SrZn2P2 in I4/mmm, (101) surface, 11.2 Å film by r²SCAN+D4 => CBM depth below vacuum 3.64 eV
Rb2ReBr6 (111) in Fm-3m, #225, 12.1 Å thick layer by HSE06 (remark: not the ground state) => CBM depth below vacuum 3.69 eV